Computed values

According to a mean-field microkinetic model on RPBE//rev-vdW-DF2 (worse than guessing on published processes), an AB-type thermal ALD process (A = CpRh(CO)2, B = SiH$_2$I$_2$) for RhSi on Si-terminated RhSi(011) in the MnP structure (lattice constants b < a < c) (doses: 10 Pa for 2 s then 100 Pa for 10 s, with 5 s purges) (remark: this model missed its lab check; the model has no sink for the precursor's carbon, so any that stays limits growth; some by-products' volatility is assumed; no growth of RhSi; that may be false, as this functional puts deposition too far uphill) has a net Rh atom uptake per ALD cycle at 100 °C of 0.00 atoms/nm², a net Si atom uptake per ALD cycle at 100 °C of 0.00 atoms/nm², a net Rh atom uptake per ALD cycle at 200 °C of 0.00 atoms/nm² and a net Si atom uptake per ALD cycle at 200 °C of 0.00 atoms/nm².

At the RPBE//rev-vdW-DF2 level, the reaction RuO(EtCp)* → RuO* + (EtCp)* on Ru(0001) (remark: this method puts whole depositions too far uphill) shows an energy change of the surface reaction, each species adsorbed on its own of 0.27 eV.

According to r2SCAN+rVV10, the reaction Si-O + H2O → Si-OH + H-O of one molecule with one Si-O bond in P-doped amorphous SiO2 (PSG) with eight Si atoms for every P atom (simulation cell Si$_{32}$P$_4$O$_{74}$) (at one 1.65 Å bond picked for a low product, with the attacked Si bonded to 4 O, and the leaving O to 1 P and 1 Si at an angle of 130° to the bond, in the product) (remark: the glass is a bond-switching model) has a Si–O distance (attacked atom to leaving atom) of 3.85 Å, a Si···O separation of the attacked centre and the guest molecule's O of 1.63 Å, a r(O_mol···H_transferred) of 1.54 Å and a leaving O–transferred H separation of 1.01 Å.

According to LAK on r2SCAN geometries, an O atom (bonded to 1 In, 1 Ga and 1 Zn; 2.58 Å from the defect) at an O vacancy (charge 0; the missing O was bonded to 2 Ga and 1 Zn; nearest metals Ga at 1.3 Å, Ga at 1.3 Å, Zn at 3.0 Å, Zn at 3.0 Å and Zn at 3.5 Å) in non-crystalline In–Ga–Zn oxide with [In]:[Ga]:[Zn] = 1:3:6 (remark: such values missed their lab check; a learned potential made the glass; includes a lasting rearrangement of the glass) has a ¹⁷O quadrupolar coupling constant C_Q of 4.20 MHz.

At the RPBE on rescaled r2SCAN geometries level, an isolated 1.7 nm thick (001) slab of titanium disilicide (TiSi$_2$) (Fddd, #70) (short axis a, long axis c, 8 layers of atoms, ordered O adsorption on the top surface only, areal density 5.1 at./nm², temperature 300 K, transport direction [100]) (remark: not checked against measurements) shows a ballistic Landauer conductance per unit width at μ − E$_F$ = -0.2 eV of 12.2 G₀/nm, a ballistic Landauer conductance per unit width at μ − E$_F$ = -0.1 eV of 11.9 G₀/nm, a ballistic Landauer conductance per unit width at μ − E$_F$ = +0.1 eV of 10.9 G₀/nm and a ballistic Landauer conductance per unit width at μ − E$_F$ = +0.2 eV of 11.2 G₀/nm.

According to HISS + one-dimensional multiphonon theory with HSE06 coupling, Al on Hf's site next to interstitial H in monoclinic HfO2 (P21/c) (net spin 1 μB at charge -1 and 0 μB at charge -2, in a metastable form at charge -2) (remark: one charge is never the lowest (negative U); a lower electronic state was found; depends on the cell's size; such values missed their lab check badly, and real capture can be far faster) has a σ$_n$ (direct multiphonon, 300 K, q = -1) of 1.7e-19 cm².

At the r2SCAN+rVV10//rev-vdW-DF2 level, CH$_3$CHCH$_2$ adsorbed on the Mo(321) surface (remark: the same calculation in rev-vdW-DF2 missed its lab check) shows an adsorption energy E$_{ads}$ (negative = bound) of -2.04 eV and a formation energy referenced to gas-phase CH$_4$ and H$_2$ of 1.12 eV.

At the BEEF-vdW on rescaled rev-vdW-DF2 geometries level, substitutional Pt at the Al site 2.1 Å below the Al/Ru-terminated RuAl(110) surface (remark: the same calculation in rev-vdW-DF2 missed its lab check on pure metals) shows a Pt-for-Al substitution energy vs. solid platinum and aluminum of 1.74 eV and an energy of the impurity at this site relative to the same kind of site 4.2 Å deep (negative means more stable here) of -0.07 eV.

According to HSE06 + transition-state theory with r2SCAN prefactors, V_O in amorphous In-Ga-Zn-O (In:Ga:Zn = 2:3:1 at. ratio) (model 2 (174 atoms/cell)) (remark: a learned potential made the glass; not checked against measurements; corrected for the glass's own relaxation) has a lg(D / cm² s⁻¹) at 100 °C, Fermi level at E$_C$, with trapping at charge 0 of -26.6, a lg(D / cm² s⁻¹) at 200 °C, Fermi level at E$_C$, with trapping at charge 0 of -21.4, a lg(D / cm² s⁻¹) at 300 °C, Fermi level at E$_C$, with trapping at charge 0 of -18.0 and a lg(D / cm² s⁻¹) at 400 °C, Fermi level at E$_C$, with trapping at charge 0 of -15.6.

According to PBEsol (partly with r2SCAN force constants) + T-matrix and Boltzmann transport, zirconium at the zinc position in indium gallium zinc oxide (ZnInGaO$_4$) (R3m, #160) (ordered host, defect charge +2, defect density 1E20/cm³, carrier scattering of phonons omitted, direction-averaged) (remark: the same calculation in r2SCAN missed its lab check on dopants that give free carriers; the defect's scattering is probably a little low; the real, disordered material conducts heat much less well) has a lattice thermal conductivity at 300 K with a boundary scattering length of 20 nm of 4.97 W/m-K, a lattice thermal conductivity at 300 K with a boundary scattering length of 100 nm of 8.58 W/m-K and a lattice thermal conductivity at 300 K with a boundary scattering length of 1000 nm of 14.5 W/m-K.

At the rev-vdW-DF2 level, the reaction Al(C2H5)3* → Al(C2H5)2* + C2H5* on Al/Ni-terminated NiAl(110) precovered with 6.4 Cl per nm² (0.94 nm² surface supercell) (remark: this method missed its lab check on clean surfaces' barriers; the layer rearranges into a higher form than its reference, and a lower one may exist; the search may have missed a lower arrangement of the layer) shows an E$_{TS}$ − E(gas-phase reactant) of -0.65 eV.

At the DFT-r2SCAN level, interstitial H in amorphous In-Ga-Zn-O with an In:Ga:Zn atomic ratio of 1:4:1 (hydroxyl on Ga and In (O–metal distances 1.96 and 2.26 Å in that order), charge -1, closest O to H outside the hydroxyl at 1.68 Å) (remark: a learned potential made the glass; this method's wavenumbers just missed their lab check) shows a harmonic O–H bond-stretching wavenumber of 3125 cm^-1, a bond length d(O-H) of 0.993 Å and a Bader charge of H of 0.62 e.

At the RPBE + harmonic transition-state theory on rescaled r2SCAN geometries and vibrations level, N migration by the interstitial mechanism in Nb (Im-3m) (remark: the same calculation in r2SCAN missed its lab check on diffusivities) shows a common logarithm of the diffusion constant in m² s⁻¹ at 100 °C of -24.5, a common logarithm of the diffusion constant in m² s⁻¹ at 400 °C of -16.5, a common logarithm of the diffusion constant in m² s⁻¹ at 800 °C of -12.8, an Arrhenius activation energy E$_a$ of diffusion at 400 °C of 1.33 eV and a log₁₀ of the diffusivity prefactor in m²/s at 400 °C of -6.6.

At the DD-PBE0 on HSE06 geometries level, carbon at the aluminum position in 2H-aluminum nitride (charge -2, spin 1/2, about Cs symmetry, nucleus: Al with 4 N at 1.89 to 1.98 Å and 1 C at 2.13 Å, 2.13 Å from the atom with the most spin, mean of 2 alike) (remark: this charge is never the stable one; the isotropic part lacks core polarization) shows a ²⁷Al isotropic hyperfine coupling constant of -11.5 MHz and a ²⁷Al anisotropic hyperfine constant b (A∥ = a + 2b) of 2.24 MHz.

According to ωB97M-V//r2SCAN+rVV10, F$_2$ on freestanding 1L-WSe$_2$ (coverage 0.66 per nm², reacted: split into 2 × F (on Se), 1 F-F bond opened) (remark: not checked against measurements) has a reactive adsorption energy relative to the gas-phase molecule (negative = exothermic) of -1.68 eV.

According to B2GP-PLYP-D3(BJ)//ωB97X-D3(BJ), the gas-phase dissociative ionization e⁻ + iPrCp → C8H10 (SMILES CC(C)C1=CC=C[C]1) + H⁺ + 2 e⁻ (parent molecule: isopropylcyclopentadienyl radical) (remark: not checked against measurements) has a thermochemical threshold at 0 K of 18.39 eV.

At the optB86b-vdW level, an antiparallel bilayer of SnS2 on HfS2 in AbC AcB stacking (sites lettered from the bottom, anions in capitals, strained to a common lattice) (remark: not checked against measurements; sensitive to the choice of valence shells) shows a vdW gap d$_{vdW}$ (atomic plane to atomic plane) of 2.974 Å.

According to r2SCAN + spin-orbit coupling + Boltzmann transport with a constant relaxation time, HfWSi (Pnma) (r2SCAN structure, axes b < a < c) (remark: the same calculation in r2SCAN missed its lab check on Hall coefficients for a constant mean free path; a component's sign depends on the scattering that is assumed) has an ordinary low-field Hall coefficient R$_H$ for B ∥ a at 295 K (negative for electrons) of -0.076 ×10⁻¹⁰ m³/C, an ordinary Hall effect (OHE) coefficient in a weak b-axis magnetic field at 295 K (negative for electrons) of -9.05 ×10⁻¹⁰ m³/C, a low-field ordinary Hall coeff. (295 K, B ∥ c, n-type negative) of -0.498 ×10⁻¹⁰ m³/C and a direction-averaged ordinary low-field Hall coefficient R$_H$ at 295 K (negative for electrons) of -3.21 ×10⁻¹⁰ m³/C.

According to transition-state theory on rev-vdW-DF2//r2SCAN+rVV10, the reaction O-H* + Ru(EtCp)2 → O-Ru(EtCp)* + EtCpH (Ru(EtCp)2 = bis(ethylcyclopentadienyl)ruthenium) at a full inhibitor layer of butanoic acid (bound by nPrCOOH + OH* → C4H7O2* + H2O; 3.4 per nm²) on amorphous SiO2 with 4.1 OH per nm² (1.45 nm² cell, gas at 10 Pa) (remark: not checked against measurements; a higher saddle may lie on the way; one patch of a glass that a learned potential made; the slab has a lower form; with estimated vibrations) has an Arrhenius activation energy E$_a$ with the adsorbed state as initial state, T = 250 °C of 4.18 eV, a log10 of the surface reaction rate constant relative to the adsorbed state, k in s⁻¹, T = 250 °C of -29.2, a log k$_b$ (base 10, backward reaction, s⁻¹) at 250 °C of -0.5 and a log10 of the reactive sticking probability at 250 °C of -40.8.

At the ωB97M-V/SMD//B3LYP-D4 level, the aqueous cleavage of the Si-N bond of Si(NH2)3-N(SiH3)2 (a cluster model of silicon nitride) by water (helped by NH3) (3 further explicit waters, etchant at 1 mol/L, associative path) (remark: this method missed its lab check; ωB97M-V's Si-N barriers are far below those from measured etch rates) shows an effective activation Gibbs energy at 25 °C (maximum rise above the lowest preceding minimum, reactants included) of 75.6 kJ/mol, a lg(k/s⁻¹) per bond from Eyring theory at 25 °C and c(etchant) = 1 mol/L of -0.5 and a decimal logarithm of the second-order Eyring rate coefficient per bond in dm³ mol⁻¹ s⁻¹ at 25 °C and infinite dilution of -0.5.

According to harmonic transition-state theory on RPBE//rev-vdW-DF2, CH$_3$NH* dissociation to CH$_3$N* + H* on the RhAl(110) surface exposing both Al and Rh has a log10 k$_f$(200 °C) in s⁻¹ of 5.6, a log10 k$_f$(300 °C) in s⁻¹ of 7.0, a log10 k$_f$(400 °C) in s⁻¹ of 8.0 and a common logarithm of the rate constant of the back reaction in s⁻¹ per site, at 300 °C and unit coverages of 4.0.

According to scalar-relativistic LDA, an isolated pair of neutral S and Kr atoms (lowest electronic state found, spin-unrestricted) (remark: unlike r2SCAN's) has a N$_α$ − N$_β$ at R = 2.4 Å of 0.00.

At the RPBE//r2SCAN+rVV10 level, the reaction O-H* + HfCl4 → O-HfCl3* + HCl (first ligand exchange) on a-Ta$_2$O$_5$ slab with a surface OH concentration of 4.7 per nm² (1.27 nm² surface cell) (remark: not checked against measurements; one patch of a glass that a learned potential made) shows an energy change on reactant adsorption (adsorbed minus separated) of -0.29 eV, a ΔE from infinitely separated reactants to infinitely separated products for the best of the sites tested of -0.34 eV and a pre-desorption reaction energy E$_{rxn}$ (vs. separated reactants) of -0.44 eV.

At the TASK on r2SCAN geometries level, ZnO (P63mc) with La on 2.78% of the Zn sites (1.2×10²¹ cm⁻³) (periodic array of neutral dopants, at the undoped r2SCAN lattice, no spin-orbit coupling) (remark: not checked against measurements) shows a Fermi energy above the conduction band edge for jellium doping of the pure host to the same electron density of 1.150 eV.

At the HSE06 on r2SCAN+rVV10 geometries level, a free-standing (001) slab of tetragonal (P42/nmc) Hf$_{0.5}$Zr$_{0.5}$O$_2$ with 6 cation layers (orientation referred to a 3.6 Å × 3.6 Å × 5.2 Å cell, cation planes alternately Hf and Zr, 2 surface O replaced 1:1 with NH per 26 Å² on each face) (remark: not checked against measurements; it may have no barrier to the lower form; sensitive to the arrangement of H; only metastable) shows an absolute electrostatic potential energy difference between the vacuum regions on either side of the slab of 0.00 eV and an ionisation energy minus that of the adsorbate-free film (taken from the bulk valence band edge, mean of both sides) of -1.84 eV.

At the PBE0-D3(BJ)//ωB97X-D3(BJ) level, the protonolysis reaction SiH(CH$_3$)$_3$(g) + N$_2$H$_4$(g) → Si(CH$_3$)$_3$(NHNH$_2$)(g) + H$_2$(g) shows a 298 K reaction enthalpy of -44.8 kJ/mol.

According to r2SCAN-D4//ωB97X-D3(BJ), the loss of one Os atom from Os(OH) to give OH in the gas phase (remark: not checked against measurements; includes a large, rough spin-orbit shift) has a bond dissociation energy at 0 K of 4.00 eV.

At the r2SCAN+rVV10 level, one Cu atom on free-standing graphene with a 21.8° tilt boundary of pentagons and heptagons (where it lands) (remark: this method missed its lab check) shows a distance from the sheet's mid-plane of 2.06 Å.

According to r2SCAN+rVV10, the reaction MoO2Cl* → MoO2* + Cl* (further dissociation; following MoO2Cl2 → MoO2Cl* + Cl*; the grafted Mo is bonded to one N and one Ti of the surface) on bare TiN(100) (1.16 nm² cell) (remark: not checked against measurements; other bonds change too) has a ΔE‡ of 1.22 eV and a barrier for the reverse reaction of 0.22 eV.

According to binary-encounter-Bethe (BEB) theory on Hartree-Fock orbitals with an ωB97M-V threshold, gaseous AlH2(NH3) (name: amminedihydridoaluminium) (remark: not checked against measurements) has an electron-impact ionisation rate coefficient for Maxwellian electrons at kT = 2 eV of 1.6e-15 m³/s, an electron-impact ionisation rate coefficient for Maxwellian electrons at kT = 3 eV of 6.6e-15 m³/s, an electron-impact ionisation rate coefficient for Maxwellian electrons at kT = 5 eV of 2.4e-14 m³/s and an electron-impact ionisation rate coefficient for Maxwellian electrons at kT = 10 eV of 8.2e-14 m³/s.

According to DFT-r2SCAN, an O atom (bonded to 1 In, 1 Ga and 1 Zn; 3.38 Å from the defect) at interstitial H (charge -1; as H on metal; nearest metals In at 1.9 Å, In at 2.0 Å, Ga at 2.8 Å, Ga at 3.0 Å and In at 3.5 Å) in amorphous In-Ga-Zn oxide (In:Ga:Zn = 3:2:1) (remark: not checked against measurements; a learned potential made the glass; the structure isn't a minimum in HSE06; usually not the lowest form at this charge; without the cell's charged background, about 0.2 eV higher per unit of positive charge; with the core hole its sign may differ) has an initial-state O 1s binding energy relative to the average for oxygen in the defect-free film of -0.41 eV and an initial-state O 1s core-level binding energy shift relative to the same atom in the defect-free structure of 0.00 eV.

At the DFT-PBEsol level, rutile-structured TiO$_2$ with Ti-site co-substitution of 2 Mg and 4 Ta per 12-f.u. supercell (lowest arrangement found, stress-free, space group Cmmm, the ideal rutile cell's axes a ≤ b) (remark: the same calculation in PBEsol on the r2SCAN+rVV10 structure missed its lab check) shows an a-axis high-frequency permittivity ε$_∞$ of 6.09, a relative permittivity at optical frequencies for E ∥ b of 6.09 and an electronic (ion-clamped) permittivity along c of 6.68.